* HO2⁻-mediated oxidation of the Si-Si bond of Si(OH)3-Si(GeH3)3 (cluster model for SiGe) in water, stepwise oxidative pathway, 1 M etchant, 3 added explicit waters: ωB97M-V/C-PCM//B3LYP-D4 (remark: this method missed its lab check) G(reactant complex) − G(separated reactants) at 25 °C -15.2 kJ mol⁻¹, Gibbs free energy of the first transition state (Si-O bond formation) relative to the separated reactants at 25 °C 14.9 kJ mol⁻¹, Gibbs free energy of the intermediate (adduct) relative to the separated reactants at 25 °C -7.9 kJ mol⁻¹, Gibbs free energy of TS2 (Si–O bond formation, Si–Si and O–O bond cleavage, 2 H transfers) relative to the separated reactants at 25 °C 18.4 kJ mol⁻¹, free energy of the product complex with respect to the isolated reactants at 25 °C -530.0 kJ mol⁻¹
* Si–Si bond rupture in aqueous medium with F⁻ as the etching species (silicon represented by the cluster SiH(SiH3)2–SiH3), 6 additional explicit water molecules, 1 M etchant, direct pathway without adduct formation: PBE0-D3(BJ)/SMD//B3LYP-D4 (remark: this method missed its lab check) G(reactant complex) − G(separated reactants) at 25 °C 31.7 kJ mol⁻¹, Gibbs free energy of the intermediate (bond cleaved, new group on the central atom) relative to the separated reactants at 25 °C 113.4 kJ mol⁻¹, Gibbs energy at 25 °C of the 2nd TS (Si–O bond formation, 2 hydrogen transfers) minus that of the separated reactants 123.3 kJ mol⁻¹, free energy of the product complex with respect to the isolated reactants at 25 °C 7.3 kJ mol⁻¹